Computed values

* monoclinic BaScAsO5 (C2/c, monoclinic): DFT-r2SCAN calculated widest gap in the density of states around E_F 3.616 eV, calculated E_LUMO − E_HOMO 3.616 eV
* Ag2InAsTe4 (I-4), P substituting for As, 1 in 4: AM05 calculated widest gap in the density of states around E_F 0.414 eV, calculated E_LUMO − E_HOMO 0.414 eV
* rhombohedral KClF6 (R-3, rhombohedral), substitutional Br on the Cl site, on 1 of 4 sublattice sites: GW (G0W0@r2SCAN) calculated widest gap in the density of states around E_F 6.425 eV, calculated E_LUMO − E_HOMO 6.425 eV
* InGa3As4 (Pm), Ge substituting for As (site 3 of 4), 1 in 16: DFT-HSE06 calculated widest gap in the density of states around E_F 0.577 eV, calculated E_LUMO − E_HOMO 0.000 eV; vs measured: In0.25Ga0.75As (alloy, F-43m): band gap 1.18 eV (film, strained on GaAs, optical measurement)
* Ag2SbBS4 (Pmn21): r2SCAN+SOC calculated widest gap in the density of states around E_F 1.326 eV, calculated E_LUMO − E_HOMO 1.326 eV
* monoclinic Ba2GeSe4 (P2_1/m, monoclinic), substitutional Fe on the Ge site, on 1 of 4 sublattice sites: DFT-r2SCAN calculated widest gap in the density of states around E_F 0.586 eV, calculated E_LUMO − E_HOMO 0.284 eV
* orthorhombic Pt3CdO6 (Cmmm, orthorhombic), substitutional Ga on the Cd site, on 1 of 4 sublattice sites: DFT-HSE06 calculated widest gap in the density of states around E_F 0.770 eV, calculated E_LUMO − E_HOMO 0.000 eV, total spin magnetic moment of the cell 0.997 Bohr magnetons, maximum site-projected spin moment 0.091 Bohr magnetons
* WSe2, freestanding sheet: HISS calculated widest gap in the density of states around E_F 2.269 eV, calculated E_LUMO − E_HOMO 2.269 eV